MACE-MPA-0 (machine-learned potential) run on Cu2Ni5V [I4/mmm, no. 139], +1.2% isotropic strain within the (001) plane finished: cell volume per atom = 11.5 Å³ per atom
PBEsol run on C3CrTaTi [Imm2, no. 44] finished: cell volume per atom = 9.8 Å³ per atom